Simulation summary

Calculations on BiO9P3 [P21/c] with r2SCAN meta-GGA yield a mass per unit volume of 4.31 g/cm^3, an energy relative to competing phases of -6 meV atom⁻¹ and an atomization energy per atom of 5.09 eV per atom.

With DFT (PBEsol), we obtain for BRu3Ta [Pm-3m] a logarithmic average phonon frequency ω_log of 20.9 meV and a λ × mean-squared phonon energy of 122 meV².

With DFT (PBEsol), we obtain for Al2Mg6Pd [P-62m] (compare: mixture) a V0 (PBEsol) of 19.34 A^3/atom and a PBEsol formation energy of -0.179 eV per atom.

With r²SCAN+rVV10, we obtain for Ag3BH4K2 [P3] a mass per unit volume of 3.67 g/cm^3, an energy relative to competing phases of 70 meV atom⁻¹, an atomization energy per atom of 2.91 eV per atom and a DOS(EF) of 0.14 per eV per atom.

Calculations on InN3Ti4 [R-3m] with r2SCAN meta-GGA yield a mass per unit volume of 6.10 g/cm^3, an energy relative to competing phases of 20 meV atom⁻¹, an atomization energy per atom of 6.01 eV per atom and a DOS(EF) of 0.50 per eV per atom.

With r²SCAN+rVV10, we obtain for O4SSr [P21/c] a heat of formation of -2.5 eV per atom. Measurements on O4SSr (Pnma) find a formation enthalpy of -1453.1 kJ/mol (298 K).

Calculations on LiPZn [P4/nmm] with r2SCAN meta-GGA yield an averaged effective mass of the heavier carrier type (electron or hole) of 0.49 m_e.

Calculations on BaPbHf2S6 [Pmn21] with r²SCAN+rVV10 yield a net magnetization of 0.0 μB/atom.

Calculations on Ge2Ir2Y [I4/mmm] with DFT (PBEsol) yield an electrical resistivity due to phonon scattering at 300 K along the least resistive direction of 15.50 μΩ·cm, a resistivity anisotropy ρ_max/ρ_min of 2.63, a phonon contribution to the electrical resistivity at 77 K (Ziman formula) of 4.78 μΩ·cm, a phonon-limited temperature coefficient of resistivity α (300 K) of 0.355 % per K, a τ_Drude(300 K) of 10.1 fs and a plasma frequency (PBEsol) of 4.29 eV.

Calculations on LiSi4Ti4 [C2/m] with r2SCAN meta-GGA yield a heat of formation of -0.7 eV per atom.

With HSE06 hybrid DFT, we obtain for Cu2Te [Fm-3m] a low-frequency dielectric constant of 23.

Calculations on RbSeO2F [Pc] with HSE06 hybrid DFT yield a calculated energy band gap of 4.2 eV.

With r²SCAN+rVV10, we obtain for Mo3NaS3 [C2/m] a mass per unit volume of 4.79 g/cm^3, an energy relative to competing phases of 39 meV atom⁻¹, an atomization energy per atom of 4.88 eV per atom and a DOS(EF) of 0.05 per eV per atom.

Calculations on Al2IrOs [Fm-3m] with r2SCAN meta-GGA yield a lowest principal value of ρe-ph at 300 K from the r2SCAN functional of 4.86 μΩ·cm.

With r²SCAN+rVV10, we obtain for GaNOZn [Pmn21] (remark: without LO-TO splitting) a highest phonon wavenumber at q = 0 (without LO–TO splitting) of 714 cm⁻¹.

With r²SCAN+rVV10, we obtain for AcI3 [Cmcm] a net magnetization of 0.0 μB/atom.